Calculated properties

At the r2SCAN meta-GGA level, the barium gold germanide BaAu$_{6}$Ge$_{3}$ [R3] shows an imaginary part of the interband dielectric function at 0.5 eV of 83, an imaginary part of the interband dielectric function at 0.75 eV of 41, an imaginary part of the interband dielectric function at 1 eV of 36, an imaginary part of the interband dielectric function at 1.25 eV of 29, an imaginary part of the interband dielectric function at 1.5 eV of 25 and an imaginary part of the interband dielectric function at 2 eV of 24.
According to r2SCAN meta-GGA, Ca$_{3}$Pd$_{2}$Ag$_{7}$ intermetallic [R$\bar{3}$m] has an imaginary part of the interband dielectric function at 0.5 eV of 80, an imaginary part of the interband dielectric function at 0.75 eV of 41, an imaginary part of the interband dielectric function at 1 eV of 28, an imaginary part of the interband dielectric function at 1.25 eV of 14, an imaginary part of the interband dielectric function at 1.5 eV of 9.7 and an imaginary part of the interband dielectric function at 2 eV of 5.8.
At the r2SCAN meta-GGA level, Ta$_{6}$NiAu intermetallic [Pm$\bar{3}$] shows an imaginary part of the interband dielectric function at 0.5 eV of 77, an imaginary part of the interband dielectric function at 0.75 eV of 66, an imaginary part of the interband dielectric function at 1 eV of 64, an imaginary part of the interband dielectric function at 1.25 eV of 49, an imaginary part of the interband dielectric function at 1.5 eV of 38 and an imaginary part of the interband dielectric function at 2 eV of 35.
According to r2SCAN meta-GGA, C1 Sb1 Sc3 [Pm$\bar{3}$m] has an imaginary part of the interband dielectric function at 3 eV of 7.8 and an imaginary part of the interband dielectric function at 5 eV of 8.3.
According to r2SCAN meta-GGA, Pd$_{5}$Pt$_{2}$Au$_{5}$ intermetallic [C2/m] has an imaginary part of the interband dielectric function at 0.5 eV of 72, an imaginary part of the interband dielectric function at 0.75 eV of 53, an imaginary part of the interband dielectric function at 1 eV of 38, an imaginary part of the interband dielectric function at 1.25 eV of 29, an imaginary part of the interband dielectric function at 1.5 eV of 24 and an imaginary part of the interband dielectric function at 2 eV of 17.
According to r2SCAN meta-GGA, ilmenite silver bismuthate has an imaginary part of the interband dielectric function at 3 eV of 3.2 and an imaginary part of the interband dielectric function at 5 eV of 2.4.
At the r2SCAN meta-GGA level, the yttrium rhodium germanide Y$_{3}$Rh$_{4}$Ge$_{4}$ [Immm] shows an imaginary part of the interband dielectric function at 0.5 eV of 38, an imaginary part of the interband dielectric function at 0.75 eV of 32, an imaginary part of the interband dielectric function at 1 eV of 33, an imaginary part of the interband dielectric function at 1.25 eV of 33, an imaginary part of the interband dielectric function at 1.5 eV of 24 and an imaginary part of the interband dielectric function at 2 eV of 17.
According to r2SCAN meta-GGA, Zr6NbIr5 [Cmmm] has an imaginary part of the interband dielectric function at 3 eV of 15 and an imaginary part of the interband dielectric function at 5 eV of 13.
At the r2SCAN meta-GGA level, LaAl2Ge2 [I4/mmm] shows an imaginary part of the interband dielectric function at 0.5 eV of 28, an imaginary part of the interband dielectric function at 0.75 eV of 32, an imaginary part of the interband dielectric function at 1 eV of 25, an imaginary part of the interband dielectric function at 1.25 eV of 25, an imaginary part of the interband dielectric function at 1.5 eV of 25 and an imaginary part of the interband dielectric function at 2 eV of 24.
At the r2SCAN+rVV10 level, As2 Ge1 La4 [I$\bar{4}$2d] shows an imaginary part of the interband dielectric function at 0.5 eV of 30, an imaginary part of the interband dielectric function at 0.75 eV of 9.1, an imaginary part of the interband dielectric function at 1 eV of 11, an imaginary part of the interband dielectric function at 1.25 eV of 19, an imaginary part of the interband dielectric function at 1.5 eV of 18 and an imaginary part of the interband dielectric function at 2 eV of 7.6.
At the r2SCAN meta-GGA level, Ge1 Te2 Ti6 [P$\bar{6}$2m] shows an imaginary part of the interband dielectric function at 3 eV of 11 and an imaginary part of the interband dielectric function at 5 eV of 10.
According to r2SCAN meta-GGA, Sr$_{3}$YAg$_{4}$ intermetallic [P4/mmm] has an imaginary part of the interband dielectric function at 3 eV of 6.4 and an imaginary part of the interband dielectric function at 5 eV of 3.8.
According to r2SCAN meta-GGA, Ag$_{7}$Zn$_{2}$Ga$_{2}$ intermetallic [Imm2] has an imaginary part of the interband dielectric function at 0.5 eV of 90, an imaginary part of the interband dielectric function at 0.75 eV of 58, an imaginary part of the interband dielectric function at 1 eV of 43, an imaginary part of the interband dielectric function at 1.25 eV of 32, an imaginary part of the interband dielectric function at 1.5 eV of 20 and an imaginary part of the interband dielectric function at 2 eV of 11.
At the r2SCAN+rVV10 level, kagome metal potassium vanadium antimonide shows an imaginary part of the interband dielectric function at 3 eV of 12 and an imaginary part of the interband dielectric function at 5 eV of 10.
According to r2SCAN meta-GGA, the lanthanum copper aluminum germanide La$_{2}$Cu$_{3}$AlGe$_{4}$ [P$\bar{4}$m2] has an imaginary part of the interband dielectric function at 0.5 eV of 48, an imaginary part of the interband dielectric function at 0.75 eV of 34, an imaginary part of the interband dielectric function at 1 eV of 28, an imaginary part of the interband dielectric function at 1.25 eV of 27, an imaginary part of the interband dielectric function at 1.5 eV of 24 and an imaginary part of the interband dielectric function at 2 eV of 23.
At the r2SCAN meta-GGA level, YbMn2Si2 [I4/mmm] shows an imaginary part of the interband dielectric function at 0.5 eV of 42, an imaginary part of the interband dielectric function at 0.75 eV of 29, an imaginary part of the interband dielectric function at 1 eV of 11, an imaginary part of the interband dielectric function at 1.25 eV of 14, an imaginary part of the interband dielectric function at 1.5 eV of 13 and an imaginary part of the interband dielectric function at 2 eV of 22.
At the r2SCAN meta-GGA level, TmMo6S8 [R-3] shows an imaginary part of the interband dielectric function at 3 eV of 14 and an imaginary part of the interband dielectric function at 5 eV of 12.
At the r2SCAN meta-GGA level, La$_{5}$Co$_{2}$Zn$_{2}$ intermetallic [Cmce] shows an imaginary part of the interband dielectric function at 0.5 eV of 86, an imaginary part of the interband dielectric function at 0.75 eV of 63, an imaginary part of the interband dielectric function at 1 eV of 49, an imaginary part of the interband dielectric function at 1.25 eV of 38, an imaginary part of the interband dielectric function at 1.5 eV of 31 and an imaginary part of the interband dielectric function at 2 eV of 23.
According to r2SCAN meta-GGA, CaY intermetallic [R$\bar{3}$m] has an imaginary part of the interband dielectric function at 0.5 eV of 44, an imaginary part of the interband dielectric function at 0.75 eV of 32, an imaginary part of the interband dielectric function at 1 eV of 28, an imaginary part of the interband dielectric function at 1.25 eV of 25, an imaginary part of the interband dielectric function at 1.5 eV of 19 and an imaginary part of the interband dielectric function at 2 eV of 13.
According to r2SCAN meta-GGA, BaAu10Bi [Pmmm] has an imaginary part of the interband dielectric function at 3 eV of 11 and an imaginary part of the interband dielectric function at 5 eV of 5.5.
At the r2SCAN meta-GGA level, ordered BaMg$_{0.25}$Zn$_{0.75}$ [P4/mmm] shows an imaginary part of the interband dielectric function at 3 eV of 4.7 and an imaginary part of the interband dielectric function at 5 eV of 2.2.
At the r2SCAN meta-GGA level, the calcium iridium indium germanide Ca$_{3}$IrIn$_{3}$Ge$_{2}$ [P$\bar{6}$2m] shows an imaginary part of the interband dielectric function at 0.5 eV of 9.5, an imaginary part of the interband dielectric function at 0.75 eV of 9.8, an imaginary part of the interband dielectric function at 1 eV of 21, an imaginary part of the interband dielectric function at 1.25 eV of 21, an imaginary part of the interband dielectric function at 1.5 eV of 22 and an imaginary part of the interband dielectric function at 2 eV of 20.
At the r2SCAN meta-GGA level, IrInGa intermetallic [P$\bar{6}$2m] shows an imaginary part of the interband dielectric function at 0.5 eV of 48, an imaginary part of the interband dielectric function at 0.75 eV of 57, an imaginary part of the interband dielectric function at 1 eV of 49, an imaginary part of the interband dielectric function at 1.25 eV of 43, an imaginary part of the interband dielectric function at 1.5 eV of 33 and an imaginary part of the interband dielectric function at 2 eV of 20.
At the r2SCAN meta-GGA level, the titanium nickel gallium carbide Ti$_{3}$NiGa$_{2}$C [Fd$\bar{3}$m] shows an imaginary part of the interband dielectric function at 3 eV of 12 and an imaginary part of the interband dielectric function at 5 eV of 13.
According to r2SCAN meta-GGA, SrAgGa$_{2}$Sn intermetallic [Imm2] has an imaginary part of the interband dielectric function at 3 eV of 16 and an imaginary part of the interband dielectric function at 5 eV of 5.1.
At the r2SCAN meta-GGA level, the zirconium platinum copper silicide ZrPtCuSi$_{2}$ [I$\bar{4}$m2] shows an imaginary part of the interband dielectric function at 0.5 eV of 35, an imaginary part of the interband dielectric function at 0.75 eV of 48, an imaginary part of the interband dielectric function at 1 eV of 31, an imaginary part of the interband dielectric function at 1.25 eV of 20, an imaginary part of the interband dielectric function at 1.5 eV of 18 and an imaginary part of the interband dielectric function at 2 eV of 22.
According to r2SCAN+rVV10, the palladium titanium telluride Pd$_{2}$TiTe$_{6}$ [C2/m] has an imaginary part of the interband dielectric function at 3 eV of 13 and an imaginary part of the interband dielectric function at 5 eV of 4.2.
At the r2SCAN meta-GGA level, La$_{12}$Ni$_{6}$In intermetallic [Im$\bar{3}$] shows an imaginary part of the interband dielectric function at 3 eV of 12 and an imaginary part of the interband dielectric function at 5 eV of 6.3.
At the r2SCAN+rVV10 level, LaAgBi$_{2}$ intermetallic [P4/nmm] shows an imaginary part of the interband dielectric function at 0.5 eV of 29, an imaginary part of the interband dielectric function at 0.75 eV of 12, an imaginary part of the interband dielectric function at 1 eV of 10, an imaginary part of the interband dielectric function at 1.25 eV of 11, an imaginary part of the interband dielectric function at 1.5 eV of 14 and an imaginary part of the interband dielectric function at 2 eV of 21.
At the r2SCAN meta-GGA level, the zirconium ruthenium antimonide Zr$_{5}$RuSb$_{3}$ [P6$_{3}$/mcm] shows an imaginary part of the interband dielectric function at 3 eV of 19 and an imaginary part of the interband dielectric function at 5 eV of 12.
According to r2SCAN meta-GGA, La$_{3}$Ag$_{4}$Sn$_{2}$ intermetallic [C2/m] has an imaginary part of the interband dielectric function at 0.5 eV of 34, an imaginary part of the interband dielectric function at 0.75 eV of 29, an imaginary part of the interband dielectric function at 1 eV of 33, an imaginary part of the interband dielectric function at 1.25 eV of 28, an imaginary part of the interband dielectric function at 1.5 eV of 25 and an imaginary part of the interband dielectric function at 2 eV of 17.
According to r2SCAN meta-GGA, La$_{3}$MgNi$_{3}$ intermetallic [Cmcm] has an imaginary part of the interband dielectric function at 3 eV of 13 and an imaginary part of the interband dielectric function at 5 eV of 4.4.